DFT results

According to r²SCAN+rVV10, Bi1 Na2 Np1 Se4 [P2/m, No. 10] has a nearest neighbours (Np–Se) of 2.94 Å, a nearest neighbours (Bi–Se) of 2.95 Å and a nearest neighbours (Na–Se) of 3.02 Å.
According to r²SCAN, As1 Pd1 Y1 [P-62m, No. 189] has a field gradient Vzz (Y) of 1.86 ×10²¹ V/m² and a field gradient's asymmetry (Y) of 0.39.
According to r²SCAN, Cu6 I1 O8 Tl1 [Fm-3m, No. 225] has an interband ε2 (0.5 eV) of 17, an interband ε2 (0.75 eV) of 5.5, an interband ε2 (1 eV) of 4.9, an interband ε2 (1.25 eV) of 4.9, an interband ε2 (1.5 eV) of 7.6 and an interband ε2 (2 eV) of 7.7.
At the r²SCAN+U level, Mn2FeTi3(PO4)6 [R3] shows a bulk over shear modulus of 2.32, a longitudinal sound speed of 7.86 km/s, a transverse sound speed of 4.11 km/s, a mean sound speed of 4.60 km/s, a Debye temperature of 592 K and a minimum lattice thermal conductivity of 1.7 W/(m K).
According to r²SCAN+rVV10, Ba2CeInSe5 [Cmc21] has a field gradient Vzz (In) of 9.17 ×10²¹ V/m², a field gradient's asymmetry (In) of 0.92, a quadrupole coupling size (In) of 171 MHz and a highest NQR line (In) of 26.5 MHz.
According to r²SCAN, Al6 Au1 Cu1 Th2 [P4mm, No. 99] has a states at the Fermi level of 0.40 per eV per atom.
At the r²SCAN level, Ag3 Ca1 Zn8 [P3m1, No. 156] shows a states at the Fermi level per eV per atom of its element (Ca 3d) of 0.38, a states at the Fermi level per eV per atom of its element (Ag 4d) of 0.038 and a states at the Fermi level per eV per atom of its element (Zn 3d) of 0.006.
According to r²SCAN, La2 S5 Sn1 [Pbam, No. 55] has an elastic constant (C44) of 52.4 GPa, an elastic constant (C55) of 47.4 GPa and an elastic constant (C66) of 26.7 GPa.
At the r²SCAN level, Pd1 Si3 Sr1 [I4mm, No. 107] shows a resistivity times mean free path along worst axis of 22.0 ×10⁻¹⁶ Ω m².
At the HSE level, Ca2 F8 Pb1 [C2/m, No. 12] shows a calculated band gap of 4.78 eV.
According to r²SCAN, Sc1 Y5 Zn4 [Pmmm, No. 47] has a states at the Fermi level per eV per atom of its element (Y 4d) of 1.16, a states at the Fermi level per eV per atom of its element (Sc 3d) of 0.80 and a states at the Fermi level per eV per atom of its element (Zn 3d) of 0.020.
According to r²SCAN+rVV10, Tl4Tb3TmS8 [R-3m] has an electron density of states mass of 1.9 m_e, an effective density of conduction states at 300 K of 6.5e+19 per cm³, a distance to the next conduction band of 0.00 eV, a hole mass of 0.36 m_e, a hole density of states mass of 0.40 m_e and an effective density of valence states at 300 K of 6.4e+18 per cm³.